* TaW3Mo3 [Cm]: EAM (force field) bulk modulus 273 GPa
* Ag2GaAlO4 [P-3m1]: MACE-MPA-0 (machine-learned potential) bulk modulus 148 GPa
* W4Ta3 [C2/m]: EAM (force field) bulk modulus 256 GPa
* LuYAl2O6 [P-3m1]: GGA-PBEsol bulk modulus 191 GPa
* BaGaGeH [P3m1]: r2SCAN meta-GGA bulk modulus 49 GPa
* Mg2HgZn3S6 [P3m1]: MACE-MPA-0+D3(BJ) (machine-learned potential) bulk modulus 66 GPa
* CoPtNi2Si4 [P21/m]: SevenNet-0 (machine-learned potential) bulk modulus 171 GPa
* SnGe [F-43m]: GGA-PBEsol bulk modulus 53 GPa